Calculated properties

## cyclo-CH2CH2CH2CH2CH adsorbed on Mo(321)
rev-vdW-DF2 results
shortest C–Mo bond length between adsorbate and surface: 2.26 angstrom
shortest H–Mo bond length between adsorbate and surface: 1.96 angstrom
longest carbon-carbon bond length in the adsorbate: 1.55 angstrom
length of the C–H bond in the adsorbed state: 1.19 angstrom